Computed values

At the r2SCAN+rVV10 level, polar Pca2₁ ZrO2 containing Sc on 12.5% of cation sites together with compensating O-site vacancies on 3.12% of O sites ((001) layer under equibiaxial strain of 0%, one Zr28Sc4O62 special quasi-random cell, domain-wall-free polarization reversal through the tetragonal phase) (remark: this method missed its lab check; real films switch at far lower fields) shows an intrinsic E_c from the steepest slope of the path (forward) of 4.8 MV/cm and an intrinsic coercive field from the maximum slope of the switching path, backward of 4.0 MV/cm.
According to r2SCAN+rVV10, polar orthorhombic (Pca21) Hf0.5Zr0.5O2 with Ba on 3.12% of the cation sites and W on 3.12% of the cation sites (stress-free, one quasi-random Hf15Zr15BaWO64 cell, uniform polarization reversal with the polar and spacer layers swapping roles) (remark: this method missed its lab check; real films switch at far lower fields) has an intrinsic E_c from the steepest slope of the path (forward) of 9.6 MV/cm and an intrinsic coercive field from the maximum slope of the switching path, backward of 9.4 MV/cm.
According to r2SCAN+rVV10, Al- and V-codoped o-ZrO2 (Pca2₁), Al at 3.12% and V at 3.12% of the cation sublattice (zero external stress, single Zr30AlVO64 SQS cell, concerted ferroelectric switching via tetragonal geometry) (remark: this method missed its lab check; real films switch at far lower fields) has an intrinsic E_c from the steepest slope of the path (forward) of 8.5 MV/cm and an intrinsic coercive field from the maximum slope of the switching path, backward of 6.5 MV/cm.
At the PBEsol level, wurtzite ZnO with 25% Na and 25% Al on the cation sublattice (stress-free, single Zn24Na12Al12O48 special quasirandom structure, collective polarization reversal through the hexagonal-BN-like intermediate) (remark: the same calculation in r2SCAN+rVV10 missed its lab check; real films switch at far lower fields) shows an intrinsic E_c from the steepest slope of the path (forward) of 15.3 MV/cm and an intrinsic coercive field from the maximum slope of the switching path, backward of 16.2 MV/cm.
According to LDA, polar orthorhombic (Pca21) HfO2 with Ca on 3.12% of the cation sites and W on 3.12% of the cation sites (stress-free, one quasi-random Hf30CaWO64 cell, uniform polarization reversal with oxygen crossing the cation planes, through Pbcm) (remark: the same calculation in r2SCAN+rVV10 missed its lab check; real films switch at far lower fields) has an intrinsic E_c from the steepest slope of the path (forward) of 19.8 MV/cm and an intrinsic coercive field from the maximum slope of the switching path, backward of 21.4 MV/cm.
At the r2SCAN level, polar Pca2₁ Hf0.5Zr0.5O2 containing Sr on 6.25% of cation sites together with compensating O-site vacancies on 3.12% of O sites ((001) film, -2% biaxial strain, Hf15Zr15Sr2O62 SQS cell, homogeneous polarization switching with polar and spacer layers interchanged) (remark: the same calculation in r2SCAN+rVV10 missed its lab check; real films switch at far lower fields) shows an intrinsic E_c from the steepest slope of the path (forward) of 7.3 MV/cm and an intrinsic coercive field from the maximum slope of the switching path, backward of 1.5 MV/cm.
At the r2SCAN+rVV10 level, polar orthorhombic (Pca21) ZrO2 (+3% biaxially strained (011) film, homogeneous polarization reversal, O ions traversing the metal planes, Pbcm path) (remark: this method missed its lab check; real films switch at far lower fields) shows an intrinsic E_c from the steepest slope of the path (forward) of 12.5 MV/cm and an intrinsic coercive field from the maximum slope of the switching path, backward of 12.5 MV/cm.
According to PBEsol, polar Pca2₁ ZrO2 containing Lu on 6.25% of cation sites together with compensating O-site vacancies on 1.56% of O sites ((111) film, +2% biaxial strain, Zr30Lu2O63 SQS cell, homogeneous polarization switching with polar and spacer layers interchanged) (remark: the same calculation in r2SCAN+rVV10 missed its lab check; real films switch at far lower fields) has an intrinsic E_c from the steepest slope of the path (forward) of 5.1 MV/cm and an intrinsic coercive field from the maximum slope of the switching path, backward of 3.8 MV/cm.
At the r2SCAN level, polar orthorhombic (Pca21) Hf0.5Zr0.5O2 ((101) film, +3% biaxial strain, Hf16Zr16O64 SQS cell, homogeneous polarization switching with polar and spacer layers interchanged) (remark: the same calculation in r2SCAN+rVV10 missed its lab check; probably an upper bound; another path to the same state is lower; real films switch at far lower fields) shows an intrinsic E_c from the steepest slope of the path (forward) of 17.4 MV/cm and an intrinsic coercive field from the maximum slope of the switching path, backward of 26.7 MV/cm.
According to LDA, Al- and W-codoped o-ZrO2 (Pca2₁), Al at 6.25% and W at 3.12% of the cation sublattice (zero external stress, single Zr29Al2WO64 SQS cell, concerted ferroelectric switching via tetragonal geometry) (remark: the same calculation in r2SCAN+rVV10 missed its lab check; the tetragonal structure is distorted; real films switch at far lower fields) has an intrinsic E_c from the steepest slope of the path (forward) of 7.4 MV/cm and an intrinsic coercive field from the maximum slope of the switching path, backward of 7.5 MV/cm.
At the r2SCAN+rVV10 level, wurtzite ZnO alloyed with Cd at 8.33% of the cation sites (Zn44Cd4O48 SQS (one configuration), (0001) film strained biaxially by +3%, homogeneous +P to -P or reverse switching through the layered hexagonal structure) (remark: this method missed its lab check; real films switch at far lower fields) shows an intrinsic E_c from the steepest slope of the path (forward) of 14.7 MV/cm and an intrinsic coercive field from the maximum slope of the switching path, backward of 14.7 MV/cm.
According to r2SCAN, Sc- and V-codoped o-ZrO2 (Pca2₁), Sc at 3.12% and V at 3.12% of the cation sublattice (all stresses relaxed to zero, one SQS model Zr30ScVO64, homogeneous (not domain-wall) switching with polar and spacer layers swapped) (remark: the same calculation in r2SCAN+rVV10 missed its lab check; real films switch at far lower fields) has an intrinsic E_c from the steepest slope of the path (forward) of 8.3 MV/cm and an intrinsic coercive field from the maximum slope of the switching path, backward of 8.5 MV/cm.
According to PBEsol, wurtzite AlN with 16.7% Ga and 16.7% Y on the cation sublattice (stress-free, single Al32Ga8Y8N48 special quasirandom structure, collective polarization reversal through the hexagonal-BN-like intermediate) (remark: the same calculation in r2SCAN+rVV10 missed its lab check; real films switch at far lower fields) has an intrinsic E_c from the steepest slope of the path (forward) of 25.2 MV/cm and an intrinsic coercive field from the maximum slope of the switching path, backward of 25.2 MV/cm.
At the PBEsol level, Ti-alloyed polar Pca2₁ HfO2 with Ti on 6.25% of cation sites ((001)-oriented film at +1% epitaxial strain, biaxial, one Hf30Ti2O64 special quasirandom structure, uniform switching through the Pbcm phase, oxygen ions passing through the cation planes) (remark: the same calculation in r2SCAN+rVV10 missed its lab check; real films switch at far lower fields) shows an intrinsic E_c from the steepest slope of the path (forward) of 16.9 MV/cm and an intrinsic coercive field from the maximum slope of the switching path, backward of 16.9 MV/cm.
At the r2SCAN level, wurtzite AlN with Mg on 16.7% of the cation sites and Hf on 16.7% of the cation sites ((0001) film at -2% biaxial strain, one quasi-random Al32Mg8Hf8N48 cell, uniform polarization reversal through the layered hexagonal structure) (remark: the same calculation in r2SCAN+rVV10 missed its lab check; real films switch at far lower fields) shows an intrinsic E_c from the steepest slope of the path (forward) of 33.0 MV/cm and an intrinsic coercive field from the maximum slope of the switching path, backward of 32.7 MV/cm.
According to PBEsol, wurtzite GaN alloyed with Gd at 33.3% of the cation sites (Ga32Gd16N48 SQS (one configuration), (0001) film strained biaxially by -1%, homogeneous +P to -P or reverse switching through the layered hexagonal structure) (remark: the same calculation in r2SCAN+rVV10 missed its lab check; real films switch at far lower fields) has an intrinsic E_c from the steepest slope of the path (forward) of 30.9 MV/cm and an intrinsic coercive field from the maximum slope of the switching path, backward of 32.8 MV/cm.